Computed values

crystal; space group; functional; cohesive energy E_coh from diffusion quantum Monte Carlo [eV atom⁻¹]
sodium hexathiohypodiphosphate; C2/m; diffusion Monte Carlo on cohesion (with LDA's fixed nodes); 3.41
SrSi₆N₈; Imm2; diffusion Monte Carlo on cohesion (with LDA's fixed nodes); 5.88
MgCaAsF; P4/nmm; diffusion Monte Carlo on cohesion (with LDA's fixed nodes); 4.01
elpasolite ScKRb₂F₆; Fm-3m; diffusion Monte Carlo on cohesion (with LDA's fixed nodes); 4.70